Q: What does HSEsol give for FeGaGe in F-43m, cubic (remark: doubtful: a missing or small moment may come from starting with too little spin, or none; without LO-TO splitting)?
A: The highest-frequency Γ mode without LO–TO splitting is 233 cm⁻¹.